| compound | functional | remark | result |
|---|---|---|---|
| film of Ni(100) on ferroelectric orthorhombic HfO$_{2}$(100) | r²SCAN+rVV10 | - | shortest interatomic distance across the interface 1.97 angstrom; interface dipole potential 0.499 eV |
| AgMg(110) on Sr-ended SrHfO3(101) (orthorhombic perovskite structure) | r²SCAN+rVV10 | this method failed a lab check: a work of adhesion's change between two substrates | separation work 0.820 J m⁻²; metal–substrate work of adhesion W$_{a}$ (not exceeding 2σ_metal) 0.821 J m⁻²; wetting angle θ 104 degrees |
| film of Ta(110) on CaZrO$_{3}$(001) | r²SCAN+rVV10 | this method failed a lab check: work of separation | ideal work of separation (W$_{sep}$) 2.23 J m⁻² |
| film of Ta$_{3}$AlC$_{2}$(0001) on Al(110), fit 3 | r²SCAN+rVV10 | - | ideal work of separation (W$_{sep}$) 3.84 J m⁻²; shortest interatomic distance across the interface 2.68 angstrom; Φ(Ta$_{3}$AlC$_{2}$) − Φ(Al) 0.857 eV |
| film of Ag(100) on IrSi(011) | r²SCAN+rVV10 | - | ideal work of separation (W$_{sep}$) 2.30 J m⁻²; shortest interatomic distance across the interface 2.46 angstrom; Φ(Ag) − Φ(IrSi) -0.644 eV |
| film of Ta$_{2}$B(101) on CuGaSe$_{2}$(110) | r²SCAN+rVV10 | - | shortest interatomic distance across the interface 2.01 angstrom; interface dipole potential -0.928 eV |
| Rb$_{3}$AuO(110)/Gd$_{2}$Sn$_{2}$O$_{7}$(110) | r²SCAN+rVV10 with HSE06 band edges | 4f levels left out | valence band discontinuity ΔE$_{v}$ (positive if higher in Rb$_{3}$AuO) 3.02 eV; conduction band discontinuity ΔE$_{c}$ (positive if higher in Rb$_{3}$AuO) -0.566 eV |
| film of Bi$_{2}$Te$_{2}$S(0001) on NaLuS$_{2}$(0001) | r²SCAN+rVV10 | - | ideal work of separation (W$_{sep}$) 0.335 J m⁻²; shortest interatomic distance across the interface 3.27 angstrom; interface dipole potential 1.73 eV |